Simulation summary

compound & space group & case & method & remark & result \\
\hline
cubic BAs & F-43m & N_{i} center, lowest-energy structure on the migration pathway & DFT-HSE06 & not checked against measurements & lowest principal value of the elastic dipole (positive if it expands the crystal) (charge +1, Fermi level at the valence band top) 2.2 eV; middle principal value of the elastic dipole (positive if it expands the crystal) (charge +1, Fermi level at the valence band top) 8.6 eV; highest principal value of the elastic dipole (positive if it expands the crystal) (charge +1, Fermi level at the valence band top) 23.8 eV \\
cubic Co & Fm-3m & under uniaxial tension along [100], all other stress components relaxed & DFT-PBEsol & past the first instability in PBEsol & magnetic moment (per 1-atom cell, at 15% tensile strain) 1.68 μB; magnetic moment (per 1-atom cell, at 17.5% tensile strain) 1.7 μB; magnetic moment (per 1-atom cell, at 20% tensile strain) 1.73 μB; magnetic moment (per 1-atom cell, at 22.5% tensile strain) 1.74 μB; magnetic moment (per 1-atom cell, at 25% tensile strain) 1.75 μB; magnetic moment (per 1-atom cell, at 27.5% tensile strain) 1.78 μB \\